Calculated properties

La2Pd2SiAs (P-6m2, hexagonal); DFT-PBEsol (remark: without LO-TO splitting); ω_max(Γ) 292 1/cm
2-manganese tetraphosphide (P-1, triclinic); DFT-HSE06; theoretical minimum direct energy gap 1.747 eV; vs experiment: MnP4 (monoclinic 8-layer (8L), C2/c): band gap 0.28 eV (single crystal, thermal gap, twice the resistivity activation energy, resistivity vs temperature)